DFT-PBEsol run on 2H-AlN, interstitial Si atom (Si_i), ground-state configuration along the migration path (remark: a rival form or path lies close; not checked against measurements) finished: lowest principal value of the elastic dipole (positive if it expands the crystal) (charge 0) = 23.1 eV, middle principal value of the elastic dipole (positive if it expands the crystal) (charge 0) = 26.4 eV, highest principal value of the elastic dipole (positive if it expands the crystal) (charge 0) = 32.7 eV
DFT (r2SCAN) run on diamond cubic Si, Li–Al defect pair (Li_i–Al_Si), ground-state structure at each charge state q finished: lowest principal value of the elastic dipole (positive if it expands the crystal) (charge 0) = 5.9 eV, middle principal value of the elastic dipole (positive if it expands the crystal) (charge 0) = 5.9 eV, highest principal value of the elastic dipole (positive if it expands the crystal) (charge 0) = 7.7 eV
DFT (r2SCAN) run on 4H-SiC, P–B defect pair (PSi–BSi), ground-state structure at each charge state q (remark: not checked against measurements) finished: lowest principal value of the elastic dipole (positive if it expands the crystal) (charge 0) = -13.1 eV, middle principal value of the elastic dipole (positive if it expands the crystal) (charge 0) = -12.7 eV, highest principal value of the elastic dipole (positive if it expands the crystal) (charge 0) = -11.9 eV
hybrid DFT (HSE06) run on ferroelectric orthorhombic HfO2, vacancy–vacancy defect pair (VO–VO), ground-state structure at each charge state q (remark: not checked against measurements) finished: lowest principal value of the elastic dipole (positive if it expands the crystal) (charge 0) = -9.4 eV, middle principal value of the elastic dipole (positive if it expands the crystal) (charge 0) = -4.4 eV, highest principal value of the elastic dipole (positive if it expands the crystal) (charge 0) = -3.2 eV
DFT (r2SCAN) run on β-Ga2O3 (space group No. 12), Cl–C defect pair (ClO–CO), ground-state structure at each charge state q (remark: not checked against measurements) finished: lowest principal value of the elastic dipole (positive if it expands the crystal) (charge -1, Fermi level at the valence band top) = 22.1 eV, middle principal value of the elastic dipole (positive if it expands the crystal) (charge -1, Fermi level at the valence band top) = 22.8 eV, highest principal value of the elastic dipole (positive if it expands the crystal) (charge -1, Fermi level at the valence band top) = 23.9 eV
DD-r2SCAN run on α-Al2O3 (space group R-3c), vacancy of Al, in its lowest form at each charge (remark: the supercell may bias an open shell's anisotropy; not checked against measurements) finished: lowest principal value of the elastic dipole (positive if it expands the crystal) (charge -1, Fermi level at the valence band top) = 5.1 eV, middle principal value of the elastic dipole (positive if it expands the crystal) (charge -1, Fermi level at the valence band top) = 8.4 eV, highest principal value of the elastic dipole (positive if it expands the crystal) (charge -1, Fermi level at the valence band top) = 10.8 eV
DFT (r2SCAN) run on zinc-blende ZnS (space group F-43m), interstitial H, in the lowest form on its migration path (remark: not checked against measurements) finished: lowest principal value of the elastic dipole (positive if it expands the crystal) (charge -1, Fermi level at the valence band top) = 0.2 eV, middle principal value of the elastic dipole (positive if it expands the crystal) (charge -1, Fermi level at the valence band top) = 1.9 eV, highest principal value of the elastic dipole (positive if it expands the crystal) (charge -1, Fermi level at the valence band top) = 3.0 eV
hybrid DFT (HSE06) run on cubic C (space group No. 227), H–B defect pair (H_i–B_C), ground-state structure at each charge state q (remark: the pair may not be bound) finished: lowest principal value of the elastic dipole (positive if it expands the crystal) (charge -2, Fermi level at the valence band top) = 8.5 eV, middle principal value of the elastic dipole (positive if it expands the crystal) (charge -2, Fermi level at the valence band top) = 8.7 eV, highest principal value of the elastic dipole (positive if it expands the crystal) (charge -2, Fermi level at the valence band top) = 47.1 eV
hybrid DFT (HSE06) run on Si2N2O (space group Cmc21), interstitial H, in the lowest form on its migration path (remark: a rival form or path lies close; not checked against measurements) finished: lowest principal value of the elastic dipole (positive if it expands the crystal) (charge +1, Fermi level at the valence band top) = -4.4 eV, middle principal value of the elastic dipole (positive if it expands the crystal) (charge +1, Fermi level at the valence band top) = -2.9 eV, highest principal value of the elastic dipole (positive if it expands the crystal) (charge +1, Fermi level at the valence band top) = -1.8 eV
hybrid DFT (HSE06) run on rhombohedral LaAlO3, Al vacancy (VAl), ground-state structure at each charge state q (remark: rough, as the host's stress is far from linear; not checked against measurements) finished: lowest principal value of the elastic dipole (positive if it expands the crystal) (charge -3, Fermi level at the valence band top) = 11.9 eV, middle principal value of the elastic dipole (positive if it expands the crystal) (charge -3, Fermi level at the valence band top) = 11.9 eV, highest principal value of the elastic dipole (positive if it expands the crystal) (charge -3, Fermi level at the valence band top) = 13.2 eV
hybrid DFT (HSE06) run on monoclinic ZrO2, substitutional Rh on the Zr site (RhZr), ground-state structure at each charge state q (remark: the supercell may bias an open shell's anisotropy; not checked against measurements) finished: lowest principal value of the elastic dipole (positive if it expands the crystal) (charge 0) = -11.9 eV, middle principal value of the elastic dipole (positive if it expands the crystal) (charge 0) = -2.5 eV, highest principal value of the elastic dipole (positive if it expands the crystal) (charge 0) = 2.6 eV
DD-r2SCAN run on monoclinic HfZrO4 (space group No. 7), substitutional La on the Zr site (LaZr), atomically ordered alloy, global-minimum geometry for each charge state q (remark: not checked against measurements) finished: lowest principal value of the elastic dipole (positive if it expands the crystal) (charge -1, Fermi level at the valence band top) = 15.0 eV, middle principal value of the elastic dipole (positive if it expands the crystal) (charge -1, Fermi level at the valence band top) = 19.0 eV, highest principal value of the elastic dipole (positive if it expands the crystal) (charge -1, Fermi level at the valence band top) = 25.3 eV
DFT (r2SCAN) run on quartz (SiO2) (space group No. 154), substitutional Cu on the Si site (CuSi), ground-state structure at each charge state q (remark: the supercell may bias an open shell's anisotropy; not checked against measurements) finished: lowest principal value of the elastic dipole (positive if it expands the crystal) (charge -1, Fermi level at the valence band top) = 0.1 eV, middle principal value of the elastic dipole (positive if it expands the crystal) (charge -1, Fermi level at the valence band top) = 1.1 eV, highest principal value of the elastic dipole (positive if it expands the crystal) (charge -1, Fermi level at the valence band top) = 4.2 eV
DFT (r2SCAN) run on bixbyite In2O3, substitutional Co on the In site (CoIn), ground-state structure at each charge state q (remark: the supercell may bias an open shell's anisotropy; not checked against measurements) finished: lowest principal value of the elastic dipole (positive if it expands the crystal) (charge -1, Fermi level at the valence band top) = -4.6 eV, middle principal value of the elastic dipole (positive if it expands the crystal) (charge -1, Fermi level at the valence band top) = -4.2 eV, highest principal value of the elastic dipole (positive if it expands the crystal) (charge -1, Fermi level at the valence band top) = -4.1 eV
DFT-PBEsol run on hexagonal La2O3 (space group P-3m1), Zn on La's site next to a vacancy of La, in the lowest form on its migration path (remark: the pair may not be bound; a rival form or path lies close; not checked against measurements) finished: lowest principal value of the elastic dipole (positive if it expands the crystal) (charge -4, Fermi level at the valence band top) = -2.0 eV, middle principal value of the elastic dipole (positive if it expands the crystal) (charge -4, Fermi level at the valence band top) = 1.9 eV, highest principal value of the elastic dipole (positive if it expands the crystal) (charge -4, Fermi level at the valence band top) = 4.6 eV
DFT (r2SCAN) run on zinc-blende BN, substitutional Mn on the B site (MnB), ground-state structure at each charge state q (remark: the spin is unsure; not checked against measurements) finished: lowest principal value of the elastic dipole (positive if it expands the crystal) (charge 0) = 18.8 eV, middle principal value of the elastic dipole (positive if it expands the crystal) (charge 0) = 28.2 eV, highest principal value of the elastic dipole (positive if it expands the crystal) (charge 0) = 28.2 eV
hybrid DFT (HSE06) run on CaF2 (space group Fm-3m), O on F's site next to a vacancy of Ca, in its lowest form at each charge (remark: the supercell may bias an open shell's anisotropy; not checked against measurements) finished: lowest principal value of the elastic dipole (positive if it expands the crystal) (charge -2, Fermi level at the valence band top) = 10.7 eV, middle principal value of the elastic dipole (positive if it expands the crystal) (charge -2, Fermi level at the valence band top) = 10.9 eV, highest principal value of the elastic dipole (positive if it expands the crystal) (charge -2, Fermi level at the valence band top) = 11.0 eV
DFT (r2SCAN) run on rock-salt TiN (space group Fm-3m), Re on Ti's site next to a vacancy of Ti, in the lowest form on its migration path (remark: a rival form or path lies close; not checked against measurements) finished: lowest principal value of the elastic dipole (positive if it expands the crystal) = -4.9 eV, middle principal value of the elastic dipole (positive if it expands the crystal) = -4.9 eV, highest principal value of the elastic dipole (positive if it expands the crystal) = -3.7 eV
DFT-PBEsol run on hexagonal close-packed Ru, vacancy–Cr defect pair (VRu–CrRu), ground-state configuration along the migration path (remark: a rival form or path lies close; this method missed its lab check) finished: lowest principal value of the elastic dipole (positive if it expands the crystal) = -13.2 eV, middle principal value of the elastic dipole (positive if it expands the crystal) = -12.6 eV, highest principal value of the elastic dipole (positive if it expands the crystal) = -12.6 eV